crystal & case & theory & remark & ⟨d(C–O)⟩ over 2 O neighbors of the defect C [angstrom] & total magnetic moment (spin contribution) [μB] \\
\hline
monoclinic hafnium oxide & substitutional C impurity at the O site adjacent to a substitutional Ta impurity at the Hf site, C1-symmetric defect at the 3-fold O site, q = +3 & DFT-r2SCAN & the structure may be metastable in r2SCAN & 1.518 & 0 \\